With SevenNet-0+D3(BJ) (machine-learned potential), we obtain for Cd3Mg2Se5 [Imm2, No. 44] a ΔE_f of -0.83 eV atom⁻¹. With PET-OMAD-S (machine-learned potential), we obtain for Nb5B6 [Cmmm, No. 65] (-1.6% (100) biaxial strain) a mean atomic volume of 10.4 Å³/atom. Calculations on SnSb6Te10 [R-3m, No. 166] with HSEsol yield a calculated energy gap of 0.39 eV. Calculations on Au8AgPb2 [C2/m] with PET-OMAD-S (machine-learned potential) yield a ΔE_f of 0.01 eV atom⁻¹.